Computed values

| Formula | Space group | Theory | Remark | Result |
|---|---|---|---|---|
| Rb2LiMoCl6 | R-3m, rhombohedral | r2SCAN+U+rVV10 | - | max. atomic moment 2.13 μ_B; spontaneous magnetization 0.00 T; energy advantage of parallel spin alignment over the best alternative arrangement -2 meV per magnetic atom |
| Ni2MnCl6 | P-31m, trigonal | r2SCAN+U | the magnetic order is undecided | max. atomic moment 4.49 μ_B; spontaneous magnetization 0.00 T; energy advantage of parallel spin alignment over the best alternative arrangement 0.0 meV per magnetic atom |
| MnFe2GeO6 | R3, rhombohedral | r2SCAN+U | - | max. atomic moment 4.10 μ_B; spontaneous magnetization 0.57 T; energy advantage of parallel spin alignment over the best alternative arrangement -151 meV per magnetic atom |
| GdScMg6 | Fm-3m, cubic | r²SCAN | - | max. atomic moment 7.75 μ_B; spontaneous magnetization 0.46 T; Fermi-level spin polarization magnitude 76 % |
| Zr2Fe12Si5 | C2, monoclinic | r²SCAN | - | max. atomic moment 2.84 μ_B; spontaneous magnetization 1.24 T; Fermi-level spin polarization magnitude 13 %; energy advantage of parallel spin alignment over the best alternative arrangement 41 meV per magnetic atom |
| K2NiBr6 | C2/m, monoclinic | r2SCAN+rVV10 | - | max. atomic moment 1.44 μ_B; spontaneous magnetization 0.00 T; energy advantage of parallel spin alignment over the best alternative arrangement -197 meV per magnetic atom |
| Na3Mn2ZnP3 | P3m1, trigonal | r2SCAN+rVV10 | - | max. atomic moment 3.90 μ_B; spontaneous magnetization 0.00 T; Fermi-level spin polarization magnitude 38 %; energy advantage of parallel spin alignment over the best alternative arrangement -374.2 meV per magnetic atom |
| Li2MnF4 | P21/c, monoclinic | r2SCAN+U | - | max. atomic moment 4.25 μ_B; spontaneous magnetization 0.00 T; energy advantage of parallel spin alignment over the best alternative arrangement -12 meV per magnetic atom |